DFT results

Within PBEsol+SOC, zinc-blende tin telluride (remark: doubtful: it includes the strain energy of another functional's geometry) is found to have an E_f of 0.07 eV/atom. Experiment gives SnTe (Fm-3m) a formation enthalpy of -14.5 kcal/mol (298 K).